Computed values

- Al7BN8 in Cm, Nb on B's site, an ordered alloy: HSE06 (remark: the carriers may be the host's own; a charge may not be stable) minimum stable charge q_min -1 e
- In2O3 with an amorphous structure, In atom (with a share of the trapped electrons; neighbours O at 2.09, 2.09, 2.14 and 2.63 Å; nearest metal In at 2.88 Å; 2.19 Å from the defect) at an O vacancy (charge 0; the missing O was bonded to 4 In; nearest metals In at 1.7 Å, In at 2.2 Å, In at 2.3 Å, In at 2.6 Å and In at 3.8 Å): r2SCAN ΔSCF (remark: not checked against measurements; a learned potential made the glass; it may ionize in a larger cell; includes a lasting rearrangement of the glass) ΔEB(In 3d) with respect to the pristine-film In average -0.30 eV
- bare zinc-blende ZnS(110), Si atom (bonded to 3 C and Cl) of intact adsorbed SiMe3Cl, coverage 0.82 per nm²: PBEsol ΔSCF on r2SCAN+rVV10 geometries (remark: its lab check passed, but had no case like this) Si 2p3/2 BE (vs. E_vac of the adsorbate-free surface, one-point calibration to experiment) 106.82 eV
- gas-phase dissociation NbCl5(py) → NbCl4(py) + Cl, py: pyridine: B2GP-PLYP-D3(BJ)//ωB97X-D3(BJ) (remark: not checked against measurements) bond cleavage energy at 0 K 3.10 eV
- α-cristobalite SiO2(101) with a single-silanol density of 4.9 nm⁻², band of the Mo-O stretch of O bonded to Mo (mixed with the Si-O stretch of O bonded to Mo and Si; the lower in wavenumber of 2 such; one mode per cell) at the reacting site after the step O-MoOCl3* + H → O-MoOCl2* + HCl (earlier: MoOCl4 binds at O-H and loses Cl as HCl), 1.6 nm² cell: r2SCAN+rVV10 (remark: not checked against measurements; the product may have lower forms) integrated IR absorption intensity per cell, polarised along the surface normal 370 km/mol
- trigonal yttrium oxyfluoride, chromium substituting for yttrium (Cr_Y): HSE06 (remark: this method missed its lab check on levels) full width at half maximum of the emission band at 300 K for hole capture at charge -1 0.86 eV
- rhombohedral perovskite lanthanum aluminate, interstitial argon atom (Ar_i), with the pure elements as reservoirs: HSE06 (remark: a lower state may be missing; not checked against measurements) defect formation energy E^f for a mid-gap Fermi level 10.52 eV, stable charge state q at midgap EF 0.00 e, E_f(q = +2, EF = E_VBM) 5.70 eV, E_f(q = 0, EF = E_VBM) 10.52 eV
- Ga2O3 with an amorphous structure, O atom (neighbours Ga at 1.88 Å (which has 4 O), Ga at 1.93 Å (4 O), Ga at 1.94 Å (5 O); 2.36 Å from the defect) at an O vacancy (charge 0; the missing O was bonded to 3 Ga; nearest metals Ga at 1.5 Å, Ga at 1.6 Å, Ga at 2.1 Å, Ga at 3.2 Å and Ga at 3.4 Å): r²SCAN (remark: not checked against measurements; a learned potential made the glass; with the core hole its sign may differ) initial-state O 1s core-level binding energy shift relative to the O average in the defect-free film 0.44 eV, O 1s binding energy shift without final-state effects, relative to the same atom in the absence of the defect 0.78 eV
- gaseous CH2C≡CH, name: propargyl radical: binary-encounter-Bethe (BEB) theory on G0W0 levels//ωB97X-D3(BJ) (remark: this method missed its lab check) total electron ionization (EI) cross-section maximum 7.12 Å²
- Lu-doped polar orthorhombic HfO2 (Pca2₁) with Lu on 6.25% of cation sites and charge-compensating vacancies on 1.56% of O sites, (111) film at 0% biaxial strain, one quasi-random Hf30Lu2O63 cell: r2SCAN+rVV10 cell volume normalised by the number of cation sites 33.39 Å^3, average anion off-centering along the polar direction, relative to the fluorite sites 0.273 angstrom, σ∥ (mean in-plane stress, tensile positive) 0.2 GPa
- hexagonal lanthanum oxide, germanium–yttrium complex (Ge_La–Y_La), charge -3, atom: Y with 7 O at 2.16 to 3.07 Å, part of the defect: r2SCAN ΔSCF (remark: such values missed their lab check, which had only other elements) Y 3d BE shift referenced to the yttrium-on-lanthanum defect with charge 0 -0.76 eV, Y 3d BE shift due to initial-state effects, relative to the Y-on-La defect at q = 0 -0.72 eV, core-hole screening contribution to the Y 3d binding-energy shift with respect to substitutional Y_La with charge 0 -0.04 eV
- ordered In0.25Al0.75As in P-43m, gallium substituting for aluminum (Ga_Al), an ordered alloy: HSE06 only thermodynamically stable charge state 0.00 e
- heavily oxygen-doped 3C-SiC (F-43m) with 1.56% silicon-site substitution (7.6×10²⁰ cm⁻³), periodic array of neutral dopants, at the undoped r2SCAN lattice, site symmetry mm2, no spin-orbit coupling: TASK on r2SCAN geometries (remark: not checked against measurements) calculated average energy of the next-to-lowest majority-spin dopant-induced band in the gap, from the valence band edge 0.54 eV, calculated E − EV at the bottom of the second-lowest majority-spin in-gap impurity band 0.47 eV, calculated upper edge of the second-lowest majority-channel impurity band within the gap, above the valence-band edge 0.69 eV, filled fraction of the second-lowest in-gap impurity band (majority spin) 100 %, localisation on O of the next-to-lowest majority-spin impurity band in the gap 22 %, weight of the second-lowest majority-spin in-gap impurity band on the atoms neighboring O 43 %
- yttrium segregated at the Mo(001)∥TiN(001) coincidence interface, one solute atom per 0.79 nm², matched at 8:9 surface cells, rotated by 45°, TiN strained by -0.7% and -0.7%: PBEsol (remark: the same calculation in r2SCAN missed its lab check; an idealized interface, with no sites tried inside the TiN) change in ideal work of separation per segregant atom, Rice-Wang thermodynamic model, segregant on the TiN fracture surface (negative if embrittling) 2.69 eV
- bare Ge(100), with buckled dimers (p(2×2)), Sn atom (in C6H18N3Sn; bonded to 3 N, and to Ge of the surface) of the adsorbed product of the step Sn(NMe2)4 → Sn(NMe2)3* + NMe2*, coverage 0.78 per nm²: PBEsol ΔSCF on r2SCAN+rVV10 geometries (remark: its lab check passed, but had no case like this; its calibration, in a metal, may not carry over; the product may have lower forms; less sure, as electrons probably drifted into a level that the hole pulls down) Sn 3d5/2 BE (vs. E_vac of the adsorbate-free surface, one-point calibration to experiment) 491.21 eV
- AlSc in Pm-3m, free-standing 0.51 nm thick (100) film, 3 atomic layers, both faces Al-terminated: r²SCAN (remark: another spin state competes) DOS at EF 0.696 states/(eV atom)
- the reaction cyclo[C(CH2CH3)CH2CH2CH2CH2]* → cyclo[C(CH2CH3)CH2CH2CH2CH]* + H* on Al-terminated Ni2Al3(10-11): rev-vdW-DF2 dTS(C-H), breaking bond 1.85 angstrom, magnitude of the imaginary frequency at the transition state in the rigid-slab approximation 418 cm-1, q_Bader(ads) at the TS -0.86 e, ΔZPE‡ (forward) -0.15 eV
- adsorbate-free W (110) facet, surface W atom (bonded to 10 W, and to Cl and Ti of the adsorbate; level with the adsorbate-free surface's top heavy atom; one of 4 alike) beside intact adsorbed TiCl4, coverage 0.88 per nm²: r2SCAN ΔSCF on r2SCAN+rVV10 geometries (remark: its lab check passed, but had no case like this; at best metastable, as a reacted form is lower) W 4f7/2 binding energy (referenced to the Fermi level, calibrated to one measured line) 31.20 eV, W 4f7/2 binding energy shift relative to the substrate peak -0.19 eV, initial-state contribution to the W 4f7/2 core-level shift relative to the substrate peak -0.08 eV, final-state contribution to the W 4f7/2 core-level shift relative to the substrate peak -0.11 eV
- Rh(111) (clean surface), ordered monolayer of the phosphonic acid C10H6F17O3P (R-PO(OH)2 → RPO3H* + ½ H2, R = 1H,1H,2H,2H-perfluorodecyl), 2.68 molecules per nm², 1 per cell: r2SCAN+rVV10 on rev-vdW-DF2 geometries (remark: this kind of calculation missed its lab check; such changes were mostly too negative) work function shift ΔΦ on coating -0.03 eV
- Gd-doped polar orthorhombic Hf0.25Zr0.75O2 (Pca2₁) with Gd on 6.25% of cation sites and charge-compensating vacancies on 1.56% of O sites, stress-free, one quasi-random Zr23Hf7Gd2O63 cell, single domain, axis 1 the long one and 3 along the polarization as counted from fluorite: r²SCAN (remark: not checked against measurements) piezoelectric stress coefficient e33 -1.38 C/m2, piezoelectric stress coefficient e31 -1.63 C/m2, piezoelectric stress coefficient e32 -1.73 C/m2, piezoelectric stress coefficient e15 -0.25 C/m2, piezoelectric stress coefficient e24 0.66 C/m2
- bare GaAs(110), reaction CBr4(g) → CBr3* + Br* (dissociative adsorption; CBr3 goes to the As atom and Br to the Ga atom) at two top atoms that face each other across a trough (bare Ga and bare As), 1.35 nm² cell: r2SCAN+rVV10 zero-point vibrational energy (ZPVE) correction to the barrier height, measured from the adsorbed state -0.03 eV, ZPE(TS) − ZPE(separated reactants) -0.02 eV, change in the pre-reaction adsorption energy on including ZPE 0.01 eV, zero-point energy correction to the reaction energy from the separated reactants to the product 0.01 eV
- SiH3CH3* → SiH2CH3* + H* over Si-terminated NiSi2(111) in the presence of 1.7 PF3 per nm², 1.15 nm² cell: rev-vdW-DF2 (remark: this method missed its lab check on clean surfaces' barriers; an adsorbed state may be short-lived) reverse reaction barrier with respect to separately adsorbed products 1.62 eV
- hydroxylated m-HfO2(-111) (2.3 terminal OH and 2.3 μ-OH per nm²), band of the O-H stretch of hydrogen-bonded OH bonded to two Hf (2 modes per cell) at the reacting site before the step O-H* + MoOCl4 → O-MoOCl3* + HCl, 1.3 nm² cell: PBEsol (remark: such values missed their lab check in r2SCAN+rVV10; other bonds also changed, which the equation doesn't show) mean harmonic wavenumber weighted by IR intensity 2684 cm-1
- F-43m InP with [Sb_P] = 1.2×10²¹ cm⁻³ (6.25% of P sites), periodic array of neutral dopants, at the undoped r2SCAN+rVV10 lattice, no spin-orbit coupling: r²SCAN (remark: not checked against measurements) Sb p level centre in the valence band, measured from the valence-band maximum -0.90 eV, bottom of the Sb p level in the valence band (above the valence band edge) -1.14 eV, antimony p band top in the valence band above the valence band edge -0.77 eV, occupation of the Sb p-like state in the valence band 100 %, share on Sb of the Sb p level in the valence band 30 %
- HfSiO4 (hafnium silicate) in I41/amd, manganese substituting for hafnium (Mn_Hf), net spin 4 μB at charge +1 and 3 μB at charge 0: HSE06 (remark: the spin is unsure) ΔQ (+1/0) 2.45 amu^½ Å, maximum atomic displacement between charge states +1 and 0 0.13 angstrom
- hexagonal cadmium selenide, interstitial platinum atom (Pt_i): DD-RSH-CAM (remark: a lower state may be missing; spin-orbit coupling matters here, and is left out; less sure for a partly filled d or f shell; this method missed its lab check) (+/2+) defect level above the top of the valence band 0.60 eV, (+/2+) defect level below the bottom of the conduction band 1.51 eV, (0/+) defect level above the top of the valence band 0.88 eV, donor ionization energy (0/+) 1.23 eV
- amorphous Ga-Zn-O with Ga:Zn = 5:1, Zn atom (neighbours O at 1.93, 2.04, 2.07, 2.22, 2.40 and 2.41 Å; nearest metal Ga at 2.98 Å), defect-free, quenched sample 3: LAK ΔSCF on r2SCAN geometries (remark: not checked against measurements; a learned potential made the glass) ΔEB(Zn 2p) with respect to the pristine-film Zn average 0.12 eV
- the aqueous oxidation of the Si-As bond of SiH2(OH)-AsH2 (a cluster model of arsenic-doped silicon) by H2O2 with HCl, 3 further explicit waters, etchant at 1 mol/L, its parts already together, multistep oxidation: LC-ωPBE-D3(BJ)/SMD//B3LYP-D4 (remark: this method missed its lab check) overall free-energy barrier ΔG‡ (25 °C, largest climb from the reactants or any earlier minimum) 101.9 kJ mol⁻¹, log10 of the per-bond transition state theory rate in s⁻¹ at 25 °C with 1 M preformed etchant complex -5.1
- CH3N(C)CHCH(O)N(CH2)CH3 adsorbed on Co(0001): rev-vdW-DF2 shortest C–Co bond length between adsorbate and surface 1.83 angstrom, shortest N–Co bond length between adsorbate and surface 1.97 angstrom, shortest O–Co bond length between adsorbate and surface 1.91 angstrom, longest C-N bond length in the adsorbate 1.55 angstrom, r(C–C) within the adsorbate 1.55 angstrom, C-O bond length of the adsorbed species 1.35 angstrom
- gaseous NbCl5(thf)⁺, doublet, cation of: pentachloro(tetrahydrofuran)niobium: ωB97X-D3(BJ) max. bond angle Cl-Nb-O 174 deg
- amorphous Ga-Zn-O with Ga:Zn = 2:1, Ga atom (neighbours O at 1.80, 1.88 and 1.99 Å; H at 1.79 Å; nearest metal Zn at 2.70 Å; 1.7 Å from the defect) at an O vacancy holding one H (charge 0; as H on metal; the missing O was bonded to 3 Ga; nearest metals Ga at 1.7 Å, Ga at 2.0 Å, Ga at 2.0 Å, Zn at 3.5 Å and Ga at 3.5 Å): HSE06 on r2SCAN geometries (remark: a learned potential made the glass; this form is never the stable one in HSE06) atomic s spin population ρs in the PAW sphere 0.030 electrons, l = 1 projected spin population in the atom's PAW augmentation sphere 0.034 electrons, d-projected spin population within the atomic PAW sphere 0.013 electrons
- otherwise clean InAs(001)-β2(2×4), reaction H* + H* → H2(g) (recombinative desorption) at a threefold atom at the trench's edge and the dimer atom that it bears (In-H and As-H), 2.96 nm² cell: rev-vdW-DF2//r2SCAN+rVV10 (remark: not checked against measurements) reaction energy to the separated products -0.16 eV, reaction energy ΔE before by-product desorption, products adsorbed -0.21 eV, desorption energy of the gaseous product 0.05 eV